First-principles data

Ta2MoRu8Ni [P3m1], on the lattice of Ta2MoCo8Ni by DFT (PBEsol) => density of states within about 0.4 eV of the Fermi energy 0.860 states/eV per atom
Pt3Pd2In [Fddd] by DFT (PBEsol) => density of states within about 0.4 eV of the Fermi energy 0.840 states/eV per atom
TaCd12 [Im-3, No. 204] by AM05 => density of states within about 0.4 eV of the Fermi energy 0.418 states/eV per atom
Hf5Zr3N8 [P2/m, No. 10], -2.25% isotropic strain within the (001) plane by DFT-LDA => density of states within about 0.4 eV of the Fermi energy 0.283 states/eV per atom
WAs2 [Pa-3, No. 205] by OFR2 => density of states within about 0.4 eV of the Fermi energy 1.293 states/eV per atom, total energy with respect to the C2/m structure 632.9 meV/atom
Hf5Al3 [I4/mcm, No. 140] by SCAN => density of states within about 0.4 eV of the Fermi energy 0.973 states/eV per atom
CaGaIn [P6_3/mmc, No. 194] by DFT (PBEsol) => density of states within about 0.4 eV of the Fermi energy 0.407 states/eV per atom
BaTa7O9 [P4/mmm, No. 123] by rSCAN => density of states within about 0.4 eV of the Fermi energy 0.190 states/eV per atom
Ga2Sn4BiAs [Aem2, No. 39] by DFT-LDA => density of states within about 0.4 eV of the Fermi energy 0.165 states/eV per atom
C24H12Cl4N4O2S8 [P-1], at 0.5 GPa by optB88-vdW => density of states within about 0.4 eV of the Fermi energy 0.077 states/eV per atom
Sc8AsPBi6 [Immm, No. 71], +0.5% isotropic strain within the (100) plane by DFT (PBEsol) => density of states within about 0.4 eV of the Fermi energy 0.294 states/eV per atom, energy difference ΔE with respect to the unstrained lattice 0.485 meV/atom, average in-plane normal stress (+ tensile, − compressive) 0.606 GPa
C18H12N2Se2 [P-1, No. 2], pressure: 2 GPa by HSE06+D3(BJ) => density of states within about 0.4 eV of the Fermi energy 0.046 states/eV per atom